Computed values

Within PBEsol+D3(BJ), C2H6Hg [#14] (2 GPa) is found to have an effective mass of electrons of 0.79 m0.